Calculated properties

## InGaZnO4 (amorphous), Zn atom (bonded to 5 O; 2.63 Å from the defect) at interstitial H (charge +1; as a hydroxyl; nearest metals Zn at 2.5 Å, Ga at 2.5 Å, In at 2.6 Å, Zn at 2.6 Å and In at 2.9 Å)
r²SCAN results
remark: such values missed their lab check; a learned potential made the glass; includes a lasting rearrangement of the glass
⁶⁷Zn C_Q: 30.7 MHz
asymmetry parameter of the nuclear quadrupole interaction: 0.87